First-principles data

* bare TiN(100) versus amorphous SiO2 with 4.1 OH per nm², initial uptake of bis(cyclopentadienyl)dihydridomolybdenum after the inhibitor acetylacetone (enol) (100 Pa; a layer with a one-molecule gap in each cell wherever it stays), gas-phase precursor at a pressure of 10 Pa: transition-state theory on optB88-vdW//r²SCAN+rVV10 (no better than guessing on published processes) (remark: r2SCAN+rVV10 missed its lab check on sticking probabilities; first steps on ideal surfaces, not a film's selectivity; one patch of a glass that a learned potential made; the limits are for a further step that takes 1 s or no time; the slab has a lower form; this approach missed its lab check on selectivity; uptake on SiO2 may be too high; uptake on TiN(100) may be too low) lower limit of lg(r_TiN(100)/r_SiO2) at 150 °C -42.3, lower limit of lg(r_TiN(100)/r_SiO2) at 250 °C -34.0, lower limit of lg(r_TiN(100)/r_SiO2) at 350 °C -26.9, upper bound on log10(r_TiN(100)/r_SiO2) at 150 °C -31.5, upper bound on log10(r_TiN(100)/r_SiO2) at 250 °C -25.5, upper bound on log10(r_TiN(100)/r_SiO2) at 350 °C -21.5